{"compound": "MnLiNaI3Br", "space_group": "#1", "method": "vdW-DF-C09", "remark": "doubtful: it includes the strain energy of another functional's geometry", "excess enthalpy over a mechanical mixture of I-4 NaLiMnI4 and I-4 NaLiMnBr4 [meV per atom]": 1.669}